Calculated properties

Q: What does PBEsol on HSE06 geometries give for a complex of a substitutional Cl impurity at the O site and a substitutional Mg impurity at the Zr site in monoclinic zirconia (charge 0, spin 1/2, on the O site with 3 Zr at a mean 2.09 Å, about C1 symmetry, nucleus: Zr with 7 O at 2.05 to 2.33 Å, 2.15 Å from the atom with the most spin) (remark: this charge is never the stable one; the isotropic part lacks core polarization)?
A: The axial ⁹¹Zr hyperfine coupling b (A∥ = a + 2b) is 0.28 MHz.